DFT results

1. silver tetrathiophosphate [P-43m], (111)-plane biaxial strain: +0.5%: PET-MAD-S 1.6 (machine-learned potential) energy difference ΔE with respect to the unstrained lattice 0.238 meV/atom, mean biaxial stress (tension positive) 0.351 GPa
2. ordered BeSn0.5Ge0.5P2 [I-4], (001)-plane biaxial strain: -1.5%: PBEsol energy difference ΔE with respect to the unstrained lattice 4.062 meV/atom, mean biaxial stress (tension positive) -2.409 GPa
3. Sc4PSe3 [Pm-3m], (111)-plane biaxial strain: -1%: LDA energy difference ΔE with respect to the unstrained lattice 1.793 meV/atom, mean biaxial stress (tension positive) -1.546 GPa
4. AlB4N3P2 [R3m], (0001)-plane biaxial strain: -1%: r2SCAN energy difference ΔE with respect to the unstrained lattice 3.270 meV/atom, mean biaxial stress (tension positive) -5.716 GPa
5. GeSi2C3 [Cm], (001)-plane biaxial strain: +2%: PET-OMat-S (machine-learned potential) energy difference ΔE with respect to the unstrained lattice 11.92 meV/atom, mean biaxial stress (tension positive) 7.976 GPa
6. BaAl2Se2Te2 [Cccm], uniaxial strain ε = -2% along [100]: PET-OMAD-S (machine-learned potential) energy difference ΔE with respect to the unstrained lattice 2.240 meV/atom, uniaxial stress (+ tensile, − compressive) -1.127 GPa
7. cinnabar (HgS) [P3221], +2.25% shear strain between [0001] and [1-100]: SevenNet-l3i5+D3(BJ) (machine-learned potential) energy difference ΔE with respect to the unstrained lattice 0.765 meV/atom, shear stress 0.455 GPa
8. TiNi2 [Cmcm], +1% uniaxial strain along [010]: SevenNet-0 (machine-learned potential) energy difference ΔE with respect to the unstrained lattice 0.608 meV/atom, uniaxial stress (+ tensile, − compressive) 1.596 GPa
9. Cu2ScAlSe4 [I-42m], (001) in-plane biaxial strain of +1.5%, no out-of-plane cell relaxation: Hartree-Fock energy difference ΔE with respect to the unstrained lattice 3.515 meV/atom, mean biaxial stress (tension positive) 1.615 GPa
10. rock-salt SrS [Fm-3m], -0.8% uniaxial strain along [111]: mBEEF energy difference ΔE with respect to the unstrained lattice 0.487 meV/atom, uniaxial stress (+ tensile, − compressive) -0.570 GPa
11. MgBeGe2P4 [I-4], (001) in-plane biaxial strain of -3.6%, no out-of-plane cell relaxation: PBEsol energy difference ΔE with respect to the unstrained lattice 29.57 meV/atom, mean biaxial stress (tension positive) -7.271 GPa
12. In4N3As [P3m1], -1.2% uniaxial strain along [0001]: SOGGA energy difference ΔE with respect to the unstrained lattice 1.204 meV/atom, uniaxial stress (+ tensile, − compressive) -1.699 GPa
13. ScAlN2 [R-3m], -0.8% uniaxial strain along [11-20]: WC energy difference ΔE with respect to the unstrained lattice 0.805 meV/atom, uniaxial stress (+ tensile, − compressive) -3.346 GPa
14. ordered BeS0.5Se0.5 [P-4m2], (100)-plane biaxial strain: -1%: SCAN energy difference ΔE with respect to the unstrained lattice 2.196 meV/atom, mean biaxial stress (tension positive) -2.097 GPa
15. Al6PAs5 [C222], (001)-plane biaxial strain: -1.5%: r2SCAN energy difference ΔE with respect to the unstrained lattice 4.029 meV/atom, mean biaxial stress (tension positive) -1.942 GPa
16. chalcostibite CuSbS2 [Pnma], -0.8% biaxial strain in the (001) plane: WC energy difference ΔE with respect to the unstrained lattice 0.810 meV/atom, mean biaxial stress (tension positive) -0.817 GPa
17. orthorhombic nickel monogermanide, uniaxial strain ε = +3% along [010]: PBEsol (remark: doubtful) energy difference ΔE with respect to the unstrained lattice 3.270 meV/atom
18. ordered Cd0.2Hg0.8Se0.2Te0.8 [R3m], (11-20)-plane biaxial strain: +3%: Stillinger-Weber (force field) energy difference ΔE with respect to the unstrained lattice 12.36 meV/atom, mean biaxial stress (tension positive) 1.988 GPa
19. CuAlCOCl4 [P-1], uniaxial strain ε = -1% along [100]: PET-OMat-S+D3(BJ) (machine-learned potential) energy difference ΔE with respect to the unstrained lattice 0.232 meV/atom, uniaxial stress (+ tensile, − compressive) -0.190 GPa
20. ZnGa2SeSTe2 [P1], (100)-plane biaxial strain: -3%: MACE-MPA-0+D3(BJ) (machine-learned potential) energy difference ΔE with respect to the unstrained lattice 11.25 meV/atom, mean biaxial stress (tension positive) -2.349 GPa
21. Ta3Nb3As3Sb2P [C2], (001)-plane biaxial strain: -2.25%: BEEF-vdW energy difference ΔE with respect to the unstrained lattice 22.68 meV/atom, mean biaxial stress (tension positive) -8.853 GPa
22. ordered Cd0.25Hg0.5Zn0.25Te [P-4m2], (110)-plane biaxial strain: -2%: PBEsol+D3 energy difference ΔE with respect to the unstrained lattice 3.763 meV/atom, mean biaxial stress (tension positive) -0.943 GPa
23. Ca2SnSe2S [Imm2], +2.25% biaxial strain in the (001) plane: r2SCAN energy difference ΔE with respect to the unstrained lattice 8.366 meV/atom, mean biaxial stress (tension positive) 2.243 GPa
24. ordered Ga0.5Al0.5N [Pmmn], (100)-plane biaxial strain: -1%: PBEsol energy difference ΔE with respect to the unstrained lattice 3.532 meV/atom, mean biaxial stress (tension positive) -6.354 GPa
25. ordered Hg0.5Zn0.5Se0.5S0.5 [Cc], uniaxial strain ε = +2.4% along [010]: Stillinger-Weber (force field) energy difference ΔE with respect to the unstrained lattice 3.293 meV/atom, uniaxial stress (+ tensile, − compressive) 1.814 GPa
26. NbSiP [P4/nmm], [001]–[110] shear strain: +4.5%: PET-OMAD-S (machine-learned potential) energy difference ΔE with respect to the unstrained lattice 8.076 meV/atom, shear stress 3.833 GPa
27. Ca6ZrSe8 [Fm-3m], +2.4% biaxial strain in the (111) plane, other dimensions held: r2SCAN energy difference ΔE with respect to the unstrained lattice 10.16 meV/atom, mean biaxial stress (tension positive) 2.367 GPa
28. Ag2CdSiSe3Te [Cm], -3% biaxial strain in the (100) plane: r2SCAN energy difference ΔE with respect to the unstrained lattice 9.480 meV/atom, mean biaxial stress (tension positive) -1.823 GPa
29. HfMoSi2C4 [P3m1], +2% biaxial strain in the (0001) plane, other dimensions held: PBEsol energy difference ΔE with respect to the unstrained lattice 13.48 meV/atom, mean biaxial stress (tension positive) 8.449 GPa
30. MgCu2SiSe4 [Pmn21], +1.2% uniaxial strain along [010]: LDA energy difference ΔE with respect to the unstrained lattice 0.676 meV/atom, uniaxial stress (+ tensile, − compressive) 0.855 GPa
31. MgCu2SiSeTe3 [Cm], (001)-plane biaxial strain: +0.75%: PBEsol energy difference ΔE with respect to the unstrained lattice 0.564 meV/atom, mean biaxial stress (tension positive) 0.467 GPa
32. NaAg2ScCl6 [R-3], uniaxial ε_[1-100] = +2%, ε⊥ = 0: PET-OMat-S+D3(BJ) (machine-learned potential) energy difference ΔE with respect to the unstrained lattice 1.358 meV/atom, uniaxial stress (+ tensile, − compressive) 0.911 GPa